{"formula": "Al1 Mg2 Na1 Se4", "sg": "I-42m, tetragonal", "xc": "DFT-PBEsol", "remark": "without LO-TO splitting", "highest phonon wavenumber at q = 0 (without LO–TO splitting) [cm⁻¹]": 360}
{"formula": "C2 Cu1 Na1", "sg": "P4/mmm, tetragonal", "case": "+0.5% [100] uniaxial strain", "xc": "DFT-r2SCAN", "remark": "without LO-TO splitting", "highest phonon wavenumber at q = 0 (without LO–TO splitting) [cm⁻¹]": 2000}